Calculated properties

Formula & Space group & Case & Method & Result \\
\hline
AsGa$_{4}$InSb$_{4}$(0 1 0) surface & Cm, #8 & film thickness 8.6 Å & HISS & E$_{vac}$ − E$_{VBM}$ 5.19 eV \\
S$_{2}$SeY$_{3}$ & P$\bar{3}$m1, #164 & Y-site Sc (next to 6 S), site fraction 1/12 & r²SCAN+SOC & ΔE$_{sub}$ 0.51 eV \\
Ag$_{3}$As$_{2}$Cs$_{2}$Rb & R$\bar{3}$m, #166 & - & r2SCAN meta-GGA & harmonic mean of the directional hole effective masses 1.054 m₀; G$_{H}$ 6.05 GPa; Hill Young's modulus E$_{H}$ 16.59 GPa; elastic tensor component C$_{11}$ 32.12 GPa; elastic tensor component C$_{12}$ 11.88 GPa; elastic tensor component C$_{13}$ 16.41 GPa \\
GaRh$_{7}$ & Fm$\bar{3}$m, #225 & Ga-site Cd, site fraction 1/4 & PET-OMAD-S (machine-learned potential) & ΔE$_{sub}$ 1.61 eV \\
Ni$_{2}$Zr$_{5}$ & C2/c, #15 & - & r2SCAN meta-GGA & shortest interatomic distance d$_{min}$ 2.554 angstrom \\
Mo$_{3}$Nb$_{4}$V$_{2}$ & P$\bar{3}$m1, #164 & - & GGA-PBEsol & density of electronic states g(E) within roughly 0.2 eV on either side of the Fermi level 1.000 states/eV per atom; G$_{H}$ 50.07 GPa; Hill Young's modulus E$_{H}$ 139.4 GPa; elastic tensor component C$_{11}$ 273.8 GPa; elastic tensor component C$_{12}$ 180.7 GPa; elastic tensor component C$_{13}$ 185.5 GPa \\
HgMg$_{2}$Se$_{4}$Zn(1 0 0) surface & I$\bar{4}$2m, #121 & film thickness 5.9 Å & N12 & E$_{vac}$ − E$_{VBM}$ 5.46 eV \\
AlCsTe$_{2}$(1 0 0) surface & C2/c, #15 & film thickness 11.1 Å & HSE06 hybrid DFT & surface energy σ 0.15 J m⁻² \\